First-principles data

DFT (r2SCAN) gives CsLiCoF4 in F-43m a density of 2.98 g/cm³, an energy above competing phases of 118 meV/atom and a cohesive energy of 4.13 eV/atom.
r2SCAN+rVV10 predicts that orthorhombic CsBeHBr2 in P212121, No. 19 has a volume of 27.2 Å³/atom.
hybrid DFT (HSE06) predicts that rhombohedral Li2HfTeO6 in R3, No. 146 has a calculated least direct gap of 5.55 eV.
DFT (r2SCAN) predicts that Na2InBi in Fm-3m has a volume of 27.5 Å³/atom.